Simulation summary

BaSrSnTiO6 [Pmm2] by PW91 => hole mass (harmonic mean over directions) 1.115 m_e
Re2SSe3 [#187] by DFT-LDA (remark: doubtful: it includes the strain energy of another functional's geometry) => energy of formation -0.2 eV/atom
Bi2ScSbSe2Te4, 2D form, ε_biax = +6% in plane by GLLB-SC => computed smallest direct gap 1.684 eV
HfTiSi2 [P21/m] by r2SCAN meta-GGA => density of states within about 0.2 eV of the Fermi level 0.254 states/eV per atom
Pb2SbNbO6 [#25] by rVV10 => mean electron mass 0.49 m_e
Lu-Eu-Ga compound LuEuGa2 [#57] by PBE+U => lattice constant a 5.825 Å, lattice constant b 11.62 Å, lattice constant c 5.647 Å
indium gallium nitride (InGaN2) [#8], -1.5% axial strain in the [001] direction by PET-MAD-S 1.6 (machine-learned potential) => volume 13 Å³/atom
Si5C4Ge [P3m1] by DFT-LDA (remark: doubtful: it includes the strain energy of another functional's geometry) => energy of formation 0.0 eV/atom
NaMgBO3 [#15] by DFT (PBEsol) => lowest optical phonon at the zone centre (negative if imaginary) 68.47 cm⁻¹, mean electronic relative permittivity 2.745, long-wavelength refractive index (mean over directions) 1.657
scandium aluminum gallium oxide (ScAlGa6O12) [#1], ε_biax = +1.5% in the (001) plane by DFT (PBE) => lattice constant a 6.303 Å, lattice constant b 6.483 Å, lattice constant c 6.649 Å, density 5.009 g/cm³, mean distance to the nearest neighbour 1.888 Å, shortest distance from Ga to its first shell of neighbours 1.859 Å
BaSi6N8 [Imm2], -0.5% biaxial strain in the (100) plane by r2SCAN meta-GGA => longest distance from Si to its first shell of neighbours 1.764 Å, strain normal to the (100) plane 0.308 %
Mo-Ag compound Mo7Ag [#12], ε_biax = +2% in the (001) plane by DFT (PBEsol) => lattice constant a 5.538 Å, lattice constant b 9.027 Å, lattice constant c 5.394 Å, density 10.24 g/cm³, mean distance to the nearest neighbour 2.681 Å, shortest distance from Mo to its first shell of neighbours 2.671 Å
SrIn2SbP [#186] by DFT (PBE) => volume 31 Å³/atom
yttrium scandium nitride (YSc6N7) [#166] by PET-OMat-S (machine-learned potential) => volume 12 Å³/atom
InGa2AlSb4 [Pmm2] by PET-OMAD-S (machine-learned potential) => bulk modulus 47 GPa
Mg2SSe [#115] by PW91 => computed smallest direct gap 2.756 eV